First-principles data

1. Ta4Ti3C7 (Cm), -1% biaxial strain in the (001) plane: PBEsol N(E) within ~0.4 eV of E_F 0.293 states/eV per atom, E_strain 4.833 meV atom⁻¹, ⟨σ_∥⟩ (tension positive) -6.886 GPa
2. Ga4C (R-3m): PBE N(E) within ~0.2 eV of E_F 0.279 states/eV per atom, total-energy difference E − E_P-43m -78.19 meV atom⁻¹
3. HfVSe4, free-standing 2D crystal, +4% biaxial strain in its plane: MACE-MPA-0 (machine-learned potential) E_strain 21.28 meV atom⁻¹, mean normal membrane stress (tension positive) 2.065 N/m
4. HfTaSi2 (Pmm2), at 2.5 GPa: r2SCAN+SOC N(E) within ~0.4 eV of E_F 0.417 states/eV per atom